Calculated properties

Q: What does DFT-r2SCAN give for Zr2Si in Pnma?
A: The Curie–Weiss θ is 55 K.

Q: What does r2SCAN+rVV10 give for CsBeScSe3 in Cmcm?
A: The electron effective mass is 0.85 m_0.

Task: estimate the r2SCAN+rVV10 result for PdTe2Se4I2 in P-1.
Answer: average Bader charge of Pd 0.03 e, average Bader charge of Te 0.55 e, average Bader charge of Se -0.14 e and average Bader charge of I -0.27 e

Q: What does r2SCAN+U give for SnCoLa2O6 in P21/c?
A: The average Bader charge of La is 2.16 e, the average Bader charge of Co is 1.40 e, the average Bader charge of Sn is 2.51 e and the average Bader charge of O is -1.37 e.

Task: estimate the r2SCAN+rVV10 result for CHKN2 in P212121.
Answer: K 3p orbital occupancy per atom 6.0, centroid of the occupied K 3p PDOS (E_VBM = 0) -12.20 eV, C 2p orbital occupancy per atom 2.0, centroid of the occupied C 2p PDOS (E_VBM = 0) -4.31 eV, N 2p orbital occupancy per atom 4.0 and centroid of the occupied N 2p PDOS (E_VBM = 0) -2.95 eV

Task: estimate the DFT-r2SCAN result for Ta3CP in Cmcm.
Answer: mean Bader basin volume V_Bader of Ta 13.6 Å³, mean Bader basin volume V_Bader of C 11.2 Å³ and mean Bader basin volume V_Bader of P 17.4 Å³

Task: estimate the r2SCAN+rVV10 result for C24H24BN in I-42m.
Answer: energy above hull (E_hull) 188 meV per atom, cohesive energy 5.07 eV atom⁻¹ and crystal density 1.15 g cm⁻³

Q: What does DFT-r2SCAN give for In9Zr2 in P-3m1?
A: The incompressibility is 62 GPa.